formula; system; functional; remark; result
clean W(110) surface; P atom (bonded to 3 H, and to W of the surface) of intact adsorbed PH3, adsorbed at an areal density of 0.88/nm²; PBEsol ΔSCF on r²SCAN+rVV10 geometries; "its lab check passed, but had no case like this; at best metastable, as a reacted form is lower"; core-level P 2p3/2 binding energy (from the Fermi level, calibrated to one measured line) 130.59 eV
α-cristobalite SiO2(101) slab with 4.9 single Si–OH groups per square nanometer of surface; "reaction Zr-O-H* + GaMe3 → Zr-O-GaMe2* + CH4 (next cycle's ligand exchange; following O-H* + ZrCl4 → O-ZrCl3* + HCl and then O-ZrCl3* + H2O → O-ZrCl2(OH)* + HCl and then O-ZrCl2(OH)* + H2O → O-ZrCl(OH)2* + HCl and then O-ZrCl(OH)2* + H2O → O-Zr(OH)3* + HCl; the grafted Zr is bonded to one O and one OH of the surface), simulation cell of area 1.63 nm²"; r²SCAN+rVV10; charges from the smooth valence density; "Bader charge of the reacting O atom at the transition state -1.26 e; Bader charge of the reacting H atom at the transition state 0.49 e; Bader charge of the reacting Ga atom at the transition state 1.37 e; Bader charge of the reacting C atom at the transition state -0.46 e"